Calculated properties

formula, space group, method, computed Eg [eV]
rhombohedral Ce₃Rb₄S₈, "R3̄m, #166", HSE06, 1.9
tetragonal Pd₄S, "P4̄2₁c, #114", r2SCAN, 0.0
tetragonal ordered Mg₀.₂Hg₀.₄Cd₀.₄Se, "I4̄m2, #119", HSE06, 1.0
orthorhombic Ir₂TaScSb₂, "Pmn2₁, #31", HSE06, 1.3
monoclinic Cr₂ScTl₃Se₆, "C2/m, #12", HSE06, 0.0
Pt12In3Ge, P4/mmm, r2SCAN, 0.0
triclinic Np₃LiRb₂S₈, "P1, #1", r2SCAN+rVV10, 0.6
orthorhombic V₂TaB₄, "Immm, #71", r2SCAN, 0.0
LiTl2AgTe2, Ibam, HSE06, 1.1
SrCeTcN4, P21/m, r2SCAN, 0.1
cubic CoVTi₂, "Fm3̄m, #225", r2SCAN, 0.0
orthorhombic Y₂Se₂S, "Cmcm, #63", GW (G0W0@r2SCAN), 1.8